DFT results

Sn4S5TeSe2 (Cm, no. 8); PBE (remark: doubtful: it includes the strain energy of another functional's geometry); formation energy per atom -0.23 eV/atom
half-Heusler TiPtGe, neutral Ge-on-Pt antisite (GePt), 24-site supercell, all Δμ = 0 relative to the elemental phases; PET-OMat-S+D3(BJ) (machine-learned potential); ΔEf 3.81 eV
HfZr3Si4 (Pm, no. 6); LDA; formation energy per atom -0.99 eV/atom
InGa2SbAs2 (P3m1, no. 156), neutral Ga-on-As antisite (GaAs) (next to 3 Ga and 1 In), 24-site supercell, all Δμ = 0 relative to the elemental phases; LDA; ΔEf 1.37 eV
SnGeSi2O8 (Cmmm, no. 65), neutral vacant Si site (VSi), supercell size: 24 atoms; PBEsol; mean radial shift ⟨Δr⟩ of the defect's first neighbours (negative if inward) 0.157 angstrom; maximum change in position of a host atom 0.291 angstrom
CoNiPt2 (I4/mmm, no. 139); MACE-MPA-0 (machine-learned potential); formation energy per atom -0.10 eV/atom
Li2BrCl (Imma, no. 74), substitutional Se impurity at the Br site (SeBr) (site 1 of 2), site fraction 1/8; PBEsol; total spin moment per cell 1 μ_B; maximum local spin moment 0.317 μ_B
MgHf2N3I (P4/mmm, no. 123), substitutional Cu impurity at the Mg site (CuMg), site fraction 1/4; PBE (remark: doubtful); density of states N(E) averaged over approximately EF ± 0.4 eV 0.195 states/eV per atom
GeSi3 (P3m1, no. 156); r2SCAN; average volume per atom 20.7 Å³ per atom
Li2ScAg2 (C2/m, no. 12); PBEsol; density of states N(E) averaged over approximately EF ± 0.2 eV 0.448 states/eV per atom
Mo2CuNiAl8 (P4/mmm, no. 123), neutral vacant Mo site (VMo) (next to 8 Al and 2 Ni), 24-site supercell, all Δμ = 0 relative to the elemental phases; LDA (remark: doubtful: it includes the strain energy of another functional's geometry); ΔEf 3.46 eV
Mg2Zn3S3Se2(11-20) surface (R3m, no. 160), 3.9 Å thin film; PBEsol; calculated band gap 2.92 eV